bare (100)-oriented silicon surface with asymmetric dimers in a primitive (2×2) pattern, surface Si atom (bonded to 3 Si, and to Cl of the adsorbate; 0.4 Å below the adsorbate-free surface's top heavy atom) beside reacted SiCl2 (split into ClSi (on Si) and Cl (on Si)), surface coverage 0.85 nm⁻² by r²SCAN+rVV10 (remark: other products may be lower) => shortest Si–Si bond length 2.35 Å, maximum Si–Si bond length 2.40 Å, surface–adsorbate Si–Cl bond length 2.08 Å